DFT results

Crystal  Symmetry  Theory  Result
strontium hexaferrite (SrFe12O19)  -  r²SCAN  energy width of the spin-wave spectrum 185 meV
Sc2FeAu intermetallic  P4/mmm, #123  r²SCAN  energy width of the spin-wave spectrum 478 meV; magnon stiffness 1820 meV Å²; exchange stiffness 11 pJ/m
Zr2MnZn intermetallic  P4/mmm, #123  r²SCAN  energy width of the spin-wave spectrum 387 meV; magnon stiffness 1520 meV Å²; exchange stiffness 15 pJ/m
Ti5Mn4Ag intermetallic  P4/mmm, #123  r²SCAN  energy width of the spin-wave spectrum 402 meV
potassium vanadium bromide (K5V3Br12)  P-62m, #189  r²SCAN  energy width of the spin-wave spectrum 36 meV; magnon stiffness 17 meV Å²; exchange stiffness 0.09 pJ/m